First-principles data

crystal	symmetry	system	theory	remark	surface energy [J/m²]	experimental value
Co3NiSi2	P21/m, No. 11	(010) surface, 3.7 Å thin film	revPBE	doubtful: it includes the strain energy of another functional's geometry	2.12	-
TlAuP2	R3m, No. 160	(11-20) surface, 8.1 Å thin film	PET-MAD-S 1.6 (machine-learned potential)	-	0.41	-
anatase titanium(IV) oxide	I41/amd, No. 141	(110) surface, 6.6 Å thin film	MACE-MPA-0 (machine-learned potential)	-	1.17	TiO2 (anatase, I41/amd): mean surface energy 0.7 J/m²
Hf2TiC3	Cmmm, No. 65	(010) surface, 6.8 Å thin film	PET-MAD-S 1.6 (machine-learned potential)	-	2.02	-
ScGe	Cmcm	(110) surface, 11.1 Å film	GGA-PBE	doubtful: it includes the strain energy of another functional's geometry	1.61	-
MoAl12	Im-3, No. 204	(001) surface, 7.5 Å thin film	DFT-LDA	doubtful: it includes the strain energy of another functional's geometry	1.39	-
indium(II) telluride	C2/m, No. 12	(010) surface, 4.5 Å thin film	GGA-PBEsol	-	0.15	-
TaWN2	P3m1, No. 156	(11-20) surface, 7.6 Å thin film	r2SCAN meta-GGA	doubtful: it includes the strain energy of another functional's geometry	1.24	-